CrAl2ScN (space group P4/mmm) | HSE06 (remark: doubtful: it relaxed to a cell whose proportions differ from the given one's by over 8%) | DOS within ~0.4 eV of EF: 0.378 states/eV per atom | spin polarization near the Fermi level: 12.10 % | largest normal-mode wavenumber at the simulation cell's Brillouin-zone center: 485.1 1/cm | largest single-site spin moment (m_max): 3.171 Bohr magnetons
Zr2AlIn (space group No. 47) | PET-OMAD-S (machine-learned potential) | wavenumber of the lowest-lying optical phonon at the Brillouin zone centre (negative if imaginary): 103.0 1/cm
Ti2Ru3AgAl2 (space group No. 119) | PET-MAD-S 1.6 (machine-learned potential) (remark: without LO-TO splitting) | top zone-centre optical mode: 359 1/cm
Mg3CdZn2S6 (space group No. 156) | r2SCAN | conduction-band effective mass: 0.26 mₑ